DFT results

crystal & space group & method & remark & result \\
\hline
monoclinic intermetallic MnCu7 & C2/m, monoclinic & DFT-r2SCAN & - & volume 11.8 Å³/atom \\
MnAl2O4 & Pnma & r2SCAN+U & without scattering by spins & lattice thermal conductivity along a at 300 K by the Boltzmann equation in r2SCAN+U 4.57 W/(m K); lattice thermal conductivity along b at 300 K by the Boltzmann equation in r2SCAN+U 9.58 W/(m K); lattice thermal conductivity along c at 300 K by the Boltzmann equation in r2SCAN+U 9.57 W/(m K); lattice thermal conductivity in its best direction at 300 K by the Boltzmann equation in r2SCAN+U 9.58 W/(m K); mean lattice thermal conductivity with one isotope of each element at 300 K by the Boltzmann equation in r2SCAN+U 7.95 W/(m K) \\